Computed values

cubic CdPb₃S₄ in Pm-3m by GGA-PBEsol => density of states within about 0.4 eV of the Fermi energy 0.117 states/eV per atom, VRH shear modulus G 31.67 GPa, Young's modulus E in the Hill approximation 81.36 GPa, highest phonon frequency at q = 0 for the cell used in the calculation 153.3 cm⁻¹, Poisson's ratio from the Hill-averaged bulk and shear moduli 0.284, longitudinal sound speed in the polycrystalline material 3.776 km s⁻¹
NbNiRhAl3 in I4/mmm by r²SCAN => density of states within about 0.4 eV of the Fermi energy 0.494 states/eV per atom, highest phonon frequency at q = 0 for the cell used in the calculation 364.9 cm⁻¹, alloy formation enthalpy from the P4/mmm parent compounds NbNi₂Al₃ and NbRh₂Al₃ 32.93 meV per atom
tetragonal V₂Ru₃Zn in P4/mmm by r²SCAN => density of states within about 0.4 eV of the Fermi energy 0.654 states/eV per atom
tetragonal VMo₃Cu₄Al₄ in I4mm by r²SCAN => density of states within about 0.4 eV of the Fermi energy 0.442 states/eV per atom, highest phonon frequency at q = 0 for the cell used in the calculation 319.9 cm⁻¹, alloy formation enthalpy from the P4/nmm parent compounds VCuAl and MoCuAl 1.839 meV per atom
Pt5In in P2/m by WC => density of states within about 0.4 eV of the Fermi energy 0.852 states/eV per atom
VTa4NbC6 in P3m1 by GGA-PBEsol => density of states within about 0.4 eV of the Fermi energy 0.362 states/eV per atom, VRH shear modulus G 221.9 GPa, Young's modulus E in the Hill approximation 544.8 GPa, second-order elastic constant C11 616.8 GPa, second-order elastic constant C12 171.1 GPa, second-order elastic constant C13 215.2 GPa
orthorhombic ScPt₂Cd in Fmmm by r²SCAN => density of states within about 0.4 eV of the Fermi energy 0.340 states/eV per atom, highest phonon frequency at q = 0 for the cell used in the calculation 270.6 cm⁻¹
tetragonal Li₄Hf₂ZnIn₅ in I4/mmm by GGA-PBEsol => density of states within about 0.4 eV of the Fermi energy 0.367 states/eV per atom, VRH shear modulus G 34.42 GPa, Young's modulus E in the Hill approximation 85.88 GPa, highest phonon frequency at q = 0 for the cell used in the calculation 374.9 cm⁻¹, alloy formation enthalpy from the P4/mmm parent compounds Li₂HfZn₃ and Li₂HfIn₃ 3.518 meV per atom, Poisson's ratio from the Hill-averaged bulk and shear moduli 0.247